DFT results

Calculations on the band of the free N-H stretch of weakly hydrogen-bonded NH2 bonded to Hf and Si (one mode per cell) at the reacting site before the step N-HfCl3* + NH3 → N-HfCl2(NH2)* + HCl (earlier: HfCl4 binds at N-H and loses Cl as HCl) on β-Si$_{3}$N$_{4}$(0001) with surface densities of 6.0 nm⁻² for NH$_{2}$ and 6.0 nm⁻² for NH (cell covering 1.5 square nanometres) with rev-vdW-DF2 yield a mean bond length ⟨r⟩ of the stretching bonds of 1.027 Å.
Calculations on gaseous InCl2(SMe) (name: dichloro(methanethiolato)indium) with ωB97M-V//ωB97X-D3(BJ) yield an In 5s weight in the excess-electron MO of the relaxed anion of 33 %, an In 5p weight in the excess-electron MO of the relaxed anion of 28 %, a Cl 3p weight in the excess-electron MO of the relaxed anion of 17 %, a S 3p weight in the excess-electron MO of the relaxed anion of 14 %, a residual weight of the relaxed anion's extra-electron orbital after projecting out the occupied free-atom shells of 6 % and an rms radius of the anion orbital holding the extra electron after geometry relaxation of 2.2 Å.
Calculations on CH on the Al-terminated (110) surface of Al$_{3}$Ti with RPBE//rev-vdW-DF2 (remark: the same calculation in rev-vdW-DF2 missed its lab check) yield a ΔE$_{f}$ [CH$_{4}$(g)/H$_{2}$(g) reference] of 1.66 eV.
Calculations on the gas-phase dissociative ionization e⁻ + Si(NH2)(OMe)3 → Si(OMe)3 + NH2⁺ + 2 e⁻ with B2GP-PLYP-D3(BJ)//ωB97X-D3(BJ) (remark: not checked against measurements) yield a thermodynamic threshold energy at 0 K of 15.95 eV.